First-principles data

crystal	space group	system	functional	calculated electronic band gap [eV]
tetragonal AgAlGa<sub>4</sub>S<sub>8</sub>	P-42m, No. 111	on the lattice of AgGa4AlSe8	HSE06	1.96